Calculated properties

[r²SCAN+rVV10] methylated a-SiO2 slab modeling SiOCH, bearing 2.8 Si-CH3 groups and 1.4 OH groups per nm², butylphosphonic acid adsorbed, 1.45 nm² cell (remark: one patch of a glass that a learned potential made; the slab may have a lower form): minimum interatomic distance between O of the adsorbed molecule and H of the substrate surface = 1.67 Å, minimum interatomic distance between H of the adsorbed molecule and O of the substrate surface = 1.85 Å, net Bader charge of the adsorbed molecule = 0.00 e